* NpRh3H [Pm-3m, cubic]: DFT (r2SCAN) magnetic moment 0.00 μB/atom
* TlVF4 [P21/m, monoclinic]: r2SCAN+U magnetic moment 0.00 μB/atom